| crystal | symmetry | case | theory | lattice constant a [Å] | lattice constant c [Å] | density [g/cm³] | mean distance to the nearest neighbour [Å] | shortest distance from Bi to its first shell of neighbours [Å] | longest distance from Bi to its first shell of neighbours [Å] |
|---|---|---|---|---|---|---|---|---|---|
| bismuth vanadium chloride BiVCl6 | R-3 | -1% uniaxial strain along [0001] | r²SCAN | 6.354 | 17.15 | 3.925 | 2.431 | 2.737 | 2.737 |